| Crystal | Space group | Case | Theory | Remark | Result |
|---|---|---|---|---|---|
| Ca6SeS5 | No. 189 | - | TASK | - | harmonic mean of the directional hole effective masses 0.591 m_0 |
| KHI2 | R-3m | - | vdW-DF2 | doubtful: it relaxed to a cell whose proportions differ from the given one's by over 8% | E_form -1.0 eV per atom |
| zinc hafnium nitride (ZnHfN2) | No. 156 | uniaxially strained by +4.5% along [0001], zero transverse strain | DD-r2SCANH | - | theoretical VBM–CBM gap 3.3 eV |
| intermetallic Ni2PtMn | No. 123 | cell parameters taken from Ni2PtPd | DFT (r2SCAN) | - | electronic DOS in a window of about ±0.2 eV centered on the Fermi energy 0.542 states/eV per atom; average v_F 4.351 10⁵ m/s; spin polarization near the Fermi level -33.45 %; largest local magnetic moment (spin contribution) 3.903 Bohr magnetons |
| titanium gold nitride (Ti3AuN) | No. 221 | - | DFT (LDA) | - | average volume per atom 13 A^3/atom |
| gold tin antimonide (Au2SnSb) | No. 166 | - | hybrid DFT (HSE06) | - | E_form 0.0 eV per atom |
| Sn2Ge7Si3 | P3m1 | +1.5% shear strain between [1-100] and [11-20] | DFT (r2SCAN) | - | energy difference ΔE with respect to the unstrained lattice 0.743 meV per atom; shear stress component 0.683 GPa |
| Be2ZnCdS4 | Pm | - | optPBE-vdW | - | arithmetic mean of the Voigt and Reuss shear moduli 37.12 GPa; Young's modulus (Voigt–Reuss–Hill average) 95.08 GPa; ν (Hill average) 0.281; polycrystalline longitudinal sound velocity 5.784 km s⁻¹; polycrystalline transverse sound velocity 3.193 km s⁻¹ |